Computed values

Calculations on the etch step (*O)3SnF + HCl(g) → (*O)2SnClF···*OH (HCl adding across the Sn-O back bond; Sn in place of the reacting Si atom) on α-cristobalite SiO2(101) surface with 4.9 single silanols/nm² (1.63 nm² cell) with transition-state theory on HSE06-D3(BJ)//r2SCAN+rVV10 (remark: r2SCAN+rVV10 missed its lab check on barriers) yield a log10 of the rate of crossing the barrier in s⁻¹ (from the gas at 1 Torr, per free site, 250 °C) of 4.1, a log10 of the rate of crossing the barrier in s⁻¹ (from the gas at 1 Torr, per free site, 600 °C) of 3.5, a log10 of the rate constant of crossing the barrier in s⁻¹ (from the adsorbed state, 25 °C) of 7.6, a log10 of the rate constant of crossing the barrier in s⁻¹ (from the adsorbed state, 250 °C) of 9.5 and a log10 of the rate constant of crossing the barrier in s⁻¹ (from the adsorbed state, 600 °C) of 10.5. Calculations on the reaction SiHCl3(g) + H* → SiHCl2* + HCl(g) (exchange with a surface group; the two bonds swap partners) at a surface Si atom at a step's edge on H/Si(001)-(2×1) with unrebonded SB-type steps (4.73 nm² cell) with transition-state theory on ωB97M-V//r2SCAN+rVV10 with a CCSD(T) cluster correction (remark: not checked against measurements) yield a log10 of the rate of crossing the barrier in s⁻¹ (from the gas at 1 Torr, per free site, 400 °C) of -15.5, a log10 of the rate of crossing the barrier in s⁻¹ (from the gas at 1 Torr, per free site, 600 °C) of -11.4, a log10 of the rate of crossing the barrier in s⁻¹ (from the gas at 1 Torr, per free site, 800 °C) of -8.8, a log10 of the rate of crossing the barrier in s⁻¹ (from the gas at 1 Torr, per free site, 1000 °C) of -7.0, a log10 of the rate constant of crossing the barrier in s⁻¹ (from the adsorbed state, 400 °C) of -6.8 and a log10 of the rate constant of crossing the barrier in s⁻¹ (from the adsorbed state, 600 °C) of -2.4. Calculations on the reaction SnH4(g) → SnH3* + H* (dissociative adsorption) at the two atoms of one dimer (bare Ge and bare Ge) on otherwise H-covered Si(001)-2×1 (2.36 nm² cell) with transition-state theory on RPBE//r2SCAN+rVV10 (remark: r2SCAN+rVV10 missed its lab check on barriers) yield a log10 of the rate of crossing the barrier in s⁻¹ (from the gas at 1 Torr, per free site, 400 °C) of 0.5, a log10 of the rate of crossing the barrier in s⁻¹ (from the gas at 1 Torr, per free site, 600 °C) of 1.0, a log10 of the rate of crossing the barrier in s⁻¹ (from the gas at 1 Torr, per free site, 800 °C) of 1.3 and a log10 of the rate of crossing the barrier in s⁻¹ (from the gas at 1 Torr, per free site, 1000 °C) of 1.6.